First-principles data

- MnCo4Ga3 in R-3m: SCAN+rVV10 magnetization M 0.75 μB per atom